Computed values

crystal  symmetry  system  theory  Mn magnetic moment [μB]
copper  Fm$\bar{3}$m, No. 225  Mn impurity on the (111) surface, unreconstructed, with the B step (close-packed, with a triangular microfacet), on the vicinal (332) surface with terraces 11.7 Å wide, one Mn per 7.6 Å of step, with Mn in place of a step-edge Cu atom  PBEsol  4.0